First-principles data

According to PBEsol ΔSCF on r2SCAN+rVV10 geometries, a B atom (bonded to 3 F, and to O of the surface) of intact adsorbed BF3 on amorphous HfO2 surface with F at an areal density of 6.7 atoms/nm² (surface coverage 0.84 nm⁻²) (remark: its lab check passed, but had no case like this; one small patch, and a learned potential made the glass; the surface is metastable, as it has a lower form) has a core-level B 1s binding energy (from the vacuum level of the adsorbate-free surface, calibrated to one measured line) of 199.72 eV.